r2SCAN meta-GGA gives Pd6AlBBi (P-6) (-1.2% uniaxial strain along [0001]) a cell volume per atom of 15.0 A^3/atom.